Relaxed structures from a DFT study of B on Si's site next to a vacancy of Si in SiGe (F-43m)

They can include metastable forms and reference structures, such as a clean host or a free molecule. Learned potentials proposed many of the starting structures, and made any amorphous part.

A periodic cell (BGe108Si106, charge +1), relaxed in HSE06:
215
Lattice="-0.0001 0 -16.6403 16.6402 0 0.0001 0 -16.6402 0" pbc="T T T"
Ge 2.772 -13.871 -16.635
Ge 2.772 -8.332 -16.636
Ge 8.316 -8.316 -16.638
Ge 8.332 -2.772 -16.636
Ge 13.871 -2.772 -16.635
Ge 2.41 -2.41 -16.621
Si 1.37 -15.282 -15.294
Si 6.931 -15.252 -15.251
Si 12.482 -15.252 -15.254
Si 4.156 -12.481 -15.253
Si 9.704 -12.479 -15.257
Si 15.252 -12.482 -15.254
Si 6.925 -9.703 -15.263
Si 12.479 -9.704 -15.257
Si 4.142 -6.881 -15.315
Si 9.702 -6.926 -15.263
Si 15.251 -6.931 -15.251
Si 12.481 -4.156 -15.253
Si 1.369 -4.13 -15.289
Si 6.881 -4.142 -15.315
Si 4.13 -1.369 -15.289
Si 15.282 -1.37 -15.294
Si 1.381 -9.712 -15.248
Si 9.712 -1.381 -15.248
Ge 2.75 -16.618 -13.862
Ge -0.002 -13.883 -13.885
Ge 5.544 -13.864 -13.867
Ge 11.092 -13.866 -13.868
Ge 2.772 -11.095 -13.866
Ge 8.317 -11.09 -13.869
Ge 13.866 -11.092 -13.868
Ge -0.001 -8.316 -13.869
Ge 5.546 -8.289 -13.9
Ge 11.09 -8.317 -13.869
Ge 2.774 -5.509 -13.897
Ge 8.289 -5.546 -13.9
Ge 13.864 -5.544 -13.867
Ge 5.509 -2.774 -13.897
Ge 11.095 -2.772 -13.866
Ge 16.618 -2.75 -13.862
Ge 8.316 0.001 -13.869
Ge 13.883 0.001 -13.885
Si 9.704 -15.254 -12.48
Si 15.252 -15.252 -12.482
Si 4.163 -15.248 -12.476
Si 1.384 -12.489 -12.488
Si 6.93 -12.479 -12.481
Si 12.479 -12.479 -12.48
Si 4.153 -9.688 -12.499
Si 9.704 -9.704 -12.483
Si 15.253 -9.704 -12.48
Si 1.387 -6.915 -12.502
Si 6.924 -6.924 -12.491
Si 12.478 -6.93 -12.481
Si 4.151 -4.152 -12.482
Si 9.688 -4.153 -12.499
Si 15.248 -4.163 -12.476
Si 1.382 -1.382 -12.478
Si 6.915 -1.388 -12.502
Si 12.489 -1.384 -12.488
Ge 16.636 -16.636 -11.087
Ge 2.768 -13.865 -11.089
Ge 8.317 -13.867 -11.091
Ge 13.866 -13.866 -11.092
Ge 0 -11.094 -11.095
Ge 5.544 -11.085 -11.102
Ge 11.092 -11.092 -11.093
Ge 2.771 -8.306 -11.105
Ge 8.317 -8.317 -11.1
Ge 13.867 -8.317 -11.091
Ge 0.004 -5.542 -11.097
Ge 5.541 -5.541 -11.098
Ge 11.085 -5.544 -11.102
Ge 2.768 -2.768 -11.092
Ge 8.306 -2.771 -11.105
Ge 13.865 -2.768 -11.089
Ge 5.542 -0.004 -11.097
Ge 11.094 0 -11.095
Si 1.386 -15.252 -9.699
Si 6.929 -15.26 -9.706
Si 12.479 -15.255 -9.704
Si 4.158 -12.478 -9.701
Si 9.706 -12.481 -9.707
Si 15.255 -12.479 -9.704
Si 1.389 -9.7 -9.706
Si 6.932 -9.707 -9.712
Si 12.481 -9.706 -9.707
Si 4.157 -6.93 -9.709
Si 9.706 -6.932 -9.712
Si 15.26 -6.929 -9.706
Si 1.385 -4.156 -9.704
Si 6.93 -4.158 -9.709
Si 12.478 -4.159 -9.701
Si 4.156 -1.385 -9.704
Si 9.7 -1.389 -9.706
Si 15.252 -1.386 -9.699
Ge 13.865 -16.638 -8.313
Ge 5.543 -13.883 -8.31
Ge 11.091 -13.868 -8.317
Ge 16.638 -13.865 -8.313
Ge 2.769 -11.093 -8.309
Ge 8.319 -11.096 -8.322
Ge 13.868 -11.091 -8.317
Ge 0.005 -8.31 -8.309
Ge 5.545 -8.32 -8.326
Ge 11.096 -8.319 -8.322
Ge 2.774 -5.542 -8.32
Ge 8.32 -5.546 -8.326
Ge 13.882 -5.543 -8.309
Ge 0.003 -2.77 -8.312
Ge 5.541 -2.774 -8.32
Ge 11.093 -2.769 -8.308
Ge 2.77 -0.003 -8.312
Ge 8.309 -0.005 -8.309
Si 4.151 -15.273 -6.908
Si 9.704 -15.26 -6.929
Si 15.254 -15.254 -6.927
Si 1.391 -12.493 -6.916
Si 6.932 -12.489 -6.935
Si 12.481 -12.481 -6.931
Si 4.167 -9.702 -6.927
Si 9.711 -9.711 -6.937
Si 15.26 -9.704 -6.929
Si 1.393 -6.91 -6.912
Si 6.942 -6.943 -6.944
Si 12.489 -6.932 -6.935
Si 4.158 -4.158 -6.931
Si 9.702 -4.167 -6.927
Si 15.273 -4.151 -6.908
Si 1.38 -1.38 -6.923
Si 6.91 -1.394 -6.912
Si 12.493 -1.391 -6.916
Ge 8.326 -8.326 -5.551
Ge 5.554 -5.554 -5.566
Ge 16.636 -16.636 -5.532
Ge 2.766 -13.895 -5.516
Ge 8.316 -13.876 -5.542
Ge 13.866 -13.866 -5.543
Ge 0.002 -11.095 -5.542
Ge 5.545 -11.105 -5.548
Ge 11.095 -11.095 -5.544
Ge 2.767 -8.314 -5.538
Ge 13.876 -8.316 -5.542
Ge 0.035 -5.524 -5.489
Ge 11.105 -5.545 -5.548
Ge 2.773 -2.773 -5.543
Ge 8.314 -2.767 -5.538
Ge 13.895 -2.766 -5.516
Ge 5.524 -0.035 -5.489
Ge 11.095 -0.002 -5.541
Si 12.484 -15.258 -4.154
Si 4.157 -12.488 -4.159
Si 9.708 -12.488 -4.157
Si 15.258 -12.484 -4.154
Si 1.394 -9.706 -4.15
Si 6.943 -9.724 -4.172
Si 12.488 -9.708 -4.157
Si 4.198 -6.93 -4.151
Si 9.724 -6.943 -4.172
Si 6.93 -4.198 -4.151
Si 12.488 -4.157 -4.159
Si 9.706 -1.394 -4.15
Si 1.394 -15.298 -4.116
Si 6.918 -15.261 -4.148
Si 15.261 -6.918 -4.148
Si 1.411 -4.071 -4.067
Si 4.071 -1.411 -4.067
Si 15.298 -1.394 -4.116
Ge 0.003 -13.877 -2.774
Ge 5.515 -13.891 -2.766
Ge 11.091 -13.878 -2.772
Ge 2.773 -11.102 -2.769
Ge 8.316 -11.108 -2.772
Ge 13.878 -11.091 -2.772
Ge 0.019 -8.3 -2.778
Ge 5.561 -8.346 -2.782
Ge 11.108 -8.316 -2.772
Ge 8.346 -5.561 -2.782
Ge 2.817 -5.548 -2.766
Ge 13.891 -5.515 -2.766
Ge 5.548 -2.817 -2.766
Ge 11.102 -2.773 -2.769
Ge 8.3 -0.019 -2.778
Ge 13.877 -0.003 -2.774
Ge 0.123 -2.617 -2.619
Ge 2.617 -0.123 -2.619
Si 4.103 -15.29 -1.399
Si 9.695 -15.267 -1.378
Si 15.296 -15.296 -1.386
Si 1.385 -12.488 -1.385
Si 6.917 -12.497 -1.389
Si 12.496 -12.496 -1.384
Si 4.16 -9.712 -1.389
Si 9.707 -9.707 -1.396
Si 15.267 -9.695 -1.378
Si 1.414 -6.903 -1.351
Si 6.927 -6.927 -1.421
Si 12.496 -6.917 -1.389
Si 9.712 -4.16 -1.389
Si 15.29 -4.103 -1.399
B 1.362 -1.362 -1.425
Si 6.903 -1.414 -1.351
Si 12.488 -1.385 -1.385
Ge 5.496 -5.496 -0.134
Ge 0.124 -0.124 -0.107
Ge 5.53 -16.618 -0.005
Ge 8.314 -13.868 0
Ge 13.895 -13.895 0
Ge 0.002 -11.097 0
Ge 5.543 -11.099 -0.002
Ge 11.099 -11.099 -0.001
Ge 13.868 -8.314 0
Ge 11.099 -5.543 -0.001
Ge 16.618 -5.53 -0.005
Ge 11.097 -0.002 0

A periodic cell (BGe108Si106, net moment 1 μB), relaxed in HSE06:
215
Lattice="-0.0001 0 -16.6403 16.6402 0 0.0001 0 -16.6402 0" pbc="T T T"
Ge 2.754 -8.359 -16.621
Ge 2.412 -2.409 -16.624
Si 6.8 -4.17 -15.397
Si 1.371 -15.281 -15.296
Si 6.931 -15.252 -15.258
Si 12.476 -15.264 -15.259
Si 4.156 -12.484 -15.253
Si 9.705 -12.479 -15.259
Si 15.244 -12.491 -15.254
Si 6.925 -9.706 -15.263
Si 12.475 -9.701 -15.258
Si 4.139 -6.921 -15.305
Si 9.689 -6.924 -15.27
Si 15.252 -6.933 -15.251
Si 12.477 -4.159 -15.258
Si 1.375 -4.138 -15.296
Si 4.135 -1.364 -15.3
Si 9.691 -1.398 -15.263
Si 15.286 -1.375 -15.299
Si 1.37 -9.734 -15.239
Ge 2.752 -16.619 -13.868
Ge 5.547 -13.866 -13.869
Ge 11.092 -13.87 -13.873
Ge 16.636 -13.887 -13.884
Ge 2.769 -11.106 -13.859
Ge 8.317 -11.09 -13.872
Ge 13.862 -11.092 -13.869
Ge 5.538 -8.306 -13.892
Ge 11.082 -8.312 -13.873
Ge 16.636 -8.322 -13.867
Ge 2.775 -5.526 -13.901
Ge 8.243 -5.536 -13.945
Ge 13.862 -5.546 -13.868
Ge 5.503 -2.787 -13.919
Ge 11.085 -2.776 -13.875
Ge 16.624 -2.757 -13.868
Ge 8.313 -0.005 -13.877
Ge 13.883 -0.005 -13.889
Si 4.164 -15.251 -12.477
Si 9.703 -15.258 -12.487
Si 15.252 -15.26 -12.483
Si 1.382 -12.498 -12.482
Si 6.931 -12.478 -12.482
Si 12.477 -12.482 -12.483
Si 4.151 -9.696 -12.492
Si 9.703 -9.703 -12.484
Si 15.25 -9.706 -12.477
Si 1.384 -6.917 -12.501
Si 6.919 -6.924 -12.501
Si 12.474 -6.931 -12.482
Si 4.148 -4.157 -12.491
Si 9.665 -4.161 -12.523
Si 15.251 -4.166 -12.479
Si 1.386 -1.386 -12.482
Si 6.91 -1.399 -12.516
Si 12.486 -1.391 -12.495
Ge 2.769 -13.871 -11.084
Ge 8.319 -13.87 -11.097
Ge 13.867 -13.868 -11.094
Ge 0.001 -11.094 -11.092
Ge 5.544 -11.084 -11.101
Ge 11.092 -11.092 -11.096
Ge 2.77 -8.307 -11.102
Ge 8.315 -8.31 -11.105
Ge 13.866 -8.316 -11.089
Ge 0.003 -5.545 -11.093
Ge 5.54 -5.542 -11.101
Ge 11.074 -5.541 -11.111
Ge 2.77 -2.773 -11.094
Ge 8.304 -2.775 -11.112
Ge 13.867 -2.771 -11.094
Ge -0.002 -0.002 -11.089
Ge 5.542 -0.014 -11.103
Ge 11.096 -0.002 -11.101
Si 1.389 -15.262 -9.695
Si 6.931 -15.264 -9.715
Si 12.481 -15.257 -9.707
Si 4.159 -12.473 -9.704
Si 9.706 -12.481 -9.71
Si 15.256 -12.481 -9.704
Si 1.389 -9.697 -9.701
Si 6.931 -9.699 -9.712
Si 12.481 -9.707 -9.707
Si 4.157 -6.927 -9.707
Si 9.704 -6.929 -9.711
Si 15.259 -6.929 -9.7
Si 1.388 -4.159 -9.701
Si 6.928 -4.158 -9.71
Si 12.482 -4.161 -9.705
Si 4.158 -1.391 -9.704
Si 9.702 -1.392 -9.714
Si 15.256 -1.392 -9.698
Ge 0.002 -13.868 -8.314
Ge 5.545 -13.876 -8.325
Ge 11.094 -13.867 -8.321
Ge 2.773 -11.087 -8.304
Ge 8.321 -11.09 -8.327
Ge 13.871 -11.091 -8.317
Ge 0.009 -8.303 -8.299
Ge 5.547 -8.314 -8.32
Ge 11.098 -8.315 -8.323
Ge 2.779 -5.539 -8.31
Ge 8.319 -5.543 -8.321
Ge 13.891 -5.539 -8.298
Ge 0.009 -2.774 -8.305
Ge 5.544 -2.776 -8.314
Ge 11.099 -2.771 -8.315
Ge 2.774 -0.011 -8.305
Ge 8.312 -0.007 -8.315
Ge 13.87 0.001 -8.316
Si 4.159 -15.259 -6.925
Si 9.709 -15.26 -6.935
Si 15.26 -15.257 -6.927
Si 1.392 -12.491 -6.916
Si 6.936 -12.487 -6.945
Si 12.484 -12.481 -6.932
Si 4.166 -9.693 -6.917
Si 9.712 -9.706 -6.938
Si 15.26 -9.702 -6.927
Si 1.4 -6.908 -6.897
Si 6.936 -6.932 -6.931
Si 12.489 -6.929 -6.931
Si 4.164 -4.158 -6.918
Si 9.706 -4.158 -6.931
Si 15.298 -4.159 -6.884
Si 1.392 -1.396 -6.906
Si 6.916 -1.386 -6.915
Si 12.5 -1.393 -6.919
Ge 8.323 -13.869 -5.55
Ge 5.548 -11.108 -5.555
Ge 8.325 -8.323 -5.551
Ge 2.769 -13.895 -5.522
Ge 13.872 -13.867 -5.545
Ge 0.005 -11.092 -5.541
Ge 11.101 -11.089 -5.546
Ge 2.78 -8.299 -5.515
Ge 13.883 -8.307 -5.539
Ge 5.556 -5.545 -5.537
Ge 11.099 -5.543 -5.546
Ge 2.793 -2.775 -5.51
Ge 8.314 -2.77 -5.539
Ge 13.902 -2.77 -5.515
Ge 0.002 -0.001 -5.532
Ge 5.524 -0.007 -5.511
Ge 11.1 -0.004 -5.545
Ge 0.082 -5.51 -5.442
Si 6.929 -15.251 -4.161
Si 12.493 -15.262 -4.157
Si 4.158 -12.489 -4.162
Si 9.717 -12.487 -4.162
Si 15.259 -12.48 -4.155
Si 6.948 -9.734 -4.177
Si 12.489 -9.699 -4.157
Si 9.708 -6.931 -4.164
Si 12.488 -4.157 -4.158
Si 9.707 -1.387 -4.158
Si 1.399 -15.297 -4.117
Si 1.395 -9.704 -4.149
Si 4.192 -6.914 -4.112
Si 15.275 -6.916 -4.143
Si 6.914 -4.147 -4.14
Si 4.115 -1.377 -4.089
Si 15.312 -1.406 -4.113
Si 1.501 -4.104 -3.985
Ge 8.316 -16.637 -2.78
Ge 0.003 -13.878 -2.778
Ge 5.52 -13.892 -2.772
Ge 11.106 -13.872 -2.775
Ge 2.774 -11.104 -2.77
Ge 8.322 -11.112 -2.775
Ge 13.879 -11.085 -2.771
Ge 5.566 -8.359 -2.791
Ge 0.025 -8.302 -2.766
Ge 11.101 -8.309 -2.774
Ge 8.312 -5.548 -2.783
Ge 13.896 -5.515 -2.765
Ge 11.095 -2.774 -2.773
Ge 13.884 -0.012 -2.776
Ge 5.5 -2.799 -2.737
Ge 2.977 -5.51 -2.56
Ge 0.147 -2.629 -2.618
Ge 2.63 -0.125 -2.634
Si 4.106 -15.289 -1.403
Si 9.709 -15.255 -1.388
Si 15.297 -15.298 -1.389
Si 1.384 -12.49 -1.386
Si 6.919 -12.498 -1.391
Si 12.5 -12.49 -1.387
Si 4.159 -9.714 -1.388
Si 9.701 -9.702 -1.396
Si 15.268 -9.695 -1.378
Si 1.428 -6.919 -1.354
Si 6.896 -6.924 -1.418
Si 12.495 -6.914 -1.39
Si 9.697 -4.161 -1.395
Si 15.301 -4.108 -1.397
B 1.371 -1.358 -1.429
Si 6.912 -1.391 -1.401
Si 12.487 -1.391 -1.388
Ge 5.327 -5.52 -0.233
Ge 0.129 -0.124 -0.112
Ge 5.543 -16.62 -0.021
Ge 2.775 -13.872 0.002
Ge 8.319 -13.869 -0.004
Ge 13.889 -13.902 -0.003
Ge 5.543 -11.102 -0.003
Ge 11.097 -11.095 -0.005
Ge 16.633 -11.108 0.001
Ge 8.299 -8.309 -0.008
Ge 13.867 -8.314 -0.001
Ge 11.089 -5.541 -0.007
Ge 16.627 -5.546 -0.009
Ge 8.294 -2.776 -0.021
Ge 13.873 -2.778 0.001
Ge 11.087 -0.012 -0.006

A periodic cell (BGe108Si106, charge -2, net moment 1 μB), relaxed in HSE06:
215
Lattice="-0.0001 0 -16.6403 16.6402 0 0.0001 0 -16.6402 0" pbc="T T T"
Ge 2.771 -8.328 -16.628
Si 6.824 -4.226 -15.385
Si 1.471 -4.137 -15.386
Si 1.382 -15.297 -15.312
Si 12.488 -15.271 -15.264
Si 6.939 -15.24 -15.254
Si 4.16 -12.482 -15.257
Si 9.717 -12.479 -15.256
Si 15.255 -12.494 -15.261
Si 1.388 -9.719 -15.256
Si 6.937 -9.711 -15.253
Si 12.485 -9.7 -15.259
Si 4.211 -6.925 -15.313
Si 9.695 -6.931 -15.262
Si 15.268 -6.922 -15.264
Si 12.482 -4.158 -15.263
Si 4.16 -1.376 -15.327
Si 9.685 -1.406 -15.272
Si 15.315 -1.382 -15.321
Ge 2.779 -16.637 -13.895
Ge 0.008 -13.898 -13.898
Ge 5.552 -13.86 -13.864
Ge 11.102 -13.878 -13.874
Ge 2.774 -11.1 -13.865
Ge 8.325 -11.096 -13.866
Ge 13.872 -11.095 -13.874
Ge 0.006 -8.318 -13.876
Ge 5.539 -8.322 -13.88
Ge 11.091 -8.312 -13.872
Ge 2.806 -5.542 -13.936
Ge 8.269 -5.529 -13.925
Ge 13.871 -5.546 -13.876
Ge 0.045 -2.782 -13.932
Ge 5.531 -2.799 -13.939
Ge 11.086 -2.777 -13.879
Ge 8.318 -0.005 -13.877
Ge 13.903 -0.019 -13.903
Si 4.167 -15.26 -12.488
Si 9.708 -15.263 -12.486
Si 15.26 -15.264 -12.494
Si 1.388 -12.502 -12.494
Si 6.936 -12.477 -12.472
Si 12.483 -12.483 -12.486
Si 4.162 -9.707 -12.483
Si 9.708 -9.701 -12.48
Si 15.259 -9.705 -12.485
Si 1.401 -6.909 -12.518
Si 6.93 -6.93 -12.5
Si 12.483 -6.929 -12.481
Si 4.158 -4.159 -12.511
Si 9.683 -4.168 -12.509
Si 15.282 -4.159 -12.511
Si 1.402 -1.396 -12.508
Si 6.913 -1.406 -12.521
Si 12.495 -1.394 -12.504
Ge 2.775 -13.877 -11.095
Ge 8.322 -13.876 -11.092
Ge 13.873 -13.873 -11.101
Ge 0.006 -11.098 -11.101
Ge 5.546 -11.088 -11.087
Ge 11.095 -11.094 -11.096
Ge 2.776 -8.305 -11.109
Ge 8.317 -8.308 -11.097
Ge 13.871 -8.318 -11.094
Ge 0.012 -5.544 -11.106
Ge 5.544 -5.542 -11.108
Ge 11.083 -5.541 -11.102
Ge 2.779 -2.779 -11.106
Ge 8.309 -2.777 -11.111
Ge 13.879 -2.778 -11.108
Ge 0.008 -0.013 -11.108
Ge 5.547 -0.017 -11.106
Ge 11.102 -0.009 -11.103
Si 1.391 -15.269 -9.708
Si 6.931 -15.269 -9.709
Si 12.483 -15.258 -9.711
Si 4.16 -12.482 -9.706
Si 9.706 -12.481 -9.707
Si 15.258 -12.482 -9.711
Si 1.39 -9.696 -9.711
Si 6.93 -9.692 -9.701
Si 12.481 -9.705 -9.707
Si 4.158 -6.923 -9.708
Si 9.702 -6.925 -9.701
Si 15.261 -6.926 -9.708
Si 1.392 -4.159 -9.707
Si 6.926 -4.157 -9.707
Si 12.479 -4.159 -9.704
Si 4.16 -1.395 -9.706
Si 9.702 -1.394 -9.71
Si 15.261 -1.395 -9.709
Ge 0.003 -13.874 -8.324
Ge 5.543 -13.876 -8.323
Ge 11.093 -13.87 -8.321
Ge 2.774 -11.09 -8.316
Ge 8.319 -11.088 -8.321
Ge 13.871 -11.092 -8.321
Ge 0.009 -8.303 -8.308
Ge 5.544 -8.303 -8.307
Ge 11.095 -8.315 -8.319
Ge 2.779 -5.538 -8.308
Ge 8.31 -5.54 -8.307
Ge 13.88 -5.539 -8.308
Ge 0.009 -2.773 -8.31
Ge 5.54 -2.779 -8.306
Ge 11.081 -2.777 -8.298
Ge 2.773 -0.013 -8.31
Ge 8.309 -0.016 -8.307
Ge 13.869 -0.006 -8.323
Si 4.159 -15.257 -6.927
Si 9.706 -15.261 -6.933
Si 15.257 -15.26 -6.934
Si 1.388 -12.489 -6.928
Si 6.933 -12.484 -6.94
Si 12.48 -12.48 -6.933
Si 4.157 -9.697 -6.923
Si 9.704 -9.699 -6.93
Si 15.256 -9.699 -6.932
Si 1.394 -6.912 -6.902
Si 6.918 -6.91 -6.902
Si 12.478 -6.924 -6.928
Si 4.155 -4.155 -6.903
Si 15.282 -4.163 -6.903
Si 9.666 -4.147 -6.891
Si 1.397 -1.4 -6.906
Si 6.909 -1.389 -6.898
Si 12.494 -1.394 -6.919
Ge 2.767 -13.886 -5.532
Ge 8.319 -13.869 -5.547
Ge 13.865 -13.872 -5.548
Ge 0 -11.094 -5.549
Ge 5.546 -11.098 -5.55
Ge 11.095 -11.087 -5.545
Ge 2.782 -8.303 -5.519
Ge 8.315 -8.314 -5.54
Ge 13.875 -8.304 -5.54
Ge 0.058 -5.502 -5.47
Ge 5.532 -5.53 -5.489
Ge 11.083 -5.54 -5.536
Ge 2.79 -2.767 -5.494
Ge 8.239 -2.791 -5.465
Ge 13.898 -2.77 -5.52
Ge 0.001 0.001 -5.539
Ge 5.509 -0.004 -5.509
Ge 11.089 -0.013 -5.543
Si 6.928 -15.255 -4.161
Si 12.484 -15.267 -4.159
Si 4.157 -12.486 -4.163
Si 9.711 -12.484 -4.16
Si 15.249 -12.477 -4.161
Si 1.387 -9.707 -4.159
Si 6.931 -9.713 -4.159
Si 12.477 -9.691 -4.156
Si 15.274 -6.92 -4.152
Si 12.485 -4.155 -4.156
Si 9.688 -1.39 -4.151
Si 1.392 -15.281 -4.128
Si 4.138 -6.907 -4.096
Si 9.678 -6.908 -4.144
Si 4.146 -1.381 -4.074
Si 15.312 -1.407 -4.117
Si 1.477 -4.142 -4.02
Si 6.779 -4.099 -4.004
Ge 5.521 -13.891 -2.772
Ge 11.1 -13.874 -2.774
Ge 16.635 -13.871 -2.784
Ge 2.774 -11.097 -2.772
Ge 8.318 -11.102 -2.774
Ge 13.864 -11.088 -2.774
Ge 0.013 -8.316 -2.766
Ge 5.558 -8.322 -2.772
Ge 11.087 -8.298 -2.771
Ge 8.26 -5.538 -2.754
Ge 13.902 -5.513 -2.768
Ge 11.085 -2.778 -2.769
Ge 8.304 -0.002 -2.765
Ge 13.884 -0.012 -2.78
Ge 2.631 -0.114 -2.671
Ge 2.953 -5.458 -2.558
Ge 0.165 -2.633 -2.646
Ge 5.249 -2.837 -2.496
B 1.389 -1.351 -1.454
Si 4.11 -15.296 -1.408
Si 9.705 -15.259 -1.39
Si 15.306 -15.305 -1.39
Si 1.385 -12.489 -1.391
Si 6.921 -12.495 -1.391
Si 12.501 -12.5 -1.388
Si 4.159 -9.705 -1.388
Si 9.71 -9.708 -1.386
Si 15.258 -9.705 -1.389
Si 1.429 -6.928 -1.405
Si 12.494 -6.909 -1.39
Si 9.679 -4.158 -1.388
Si 15.319 -4.107 -1.407
Si 6.879 -1.403 -1.428
Si 12.488 -1.395 -1.392
Si 6.882 -6.916 -1.344
Ge 5.296 -5.448 -0.251
Ge 2.604 -2.477 -0.172
Ge 0.158 -0.141 -0.149
Ge 5.569 -16.609 -0.019
Ge 2.78 -13.873 -0.006
Ge 8.327 -13.862 -0.003
Ge 13.898 -13.907 -0.011
Ge -0.001 -11.102 -0.004
Ge 5.547 -11.095 -0.003
Ge 11.11 -11.1 -0.006
Ge 8.309 -8.319 -0.009
Ge 13.874 -8.31 -0.006
Ge 0.018 -5.552 -0.031
Ge 11.084 -5.539 -0.007
Ge 8.268 -2.774 -0.018
Ge 13.884 -2.782 -0.008
Ge 11.089 -0.015 -0.007
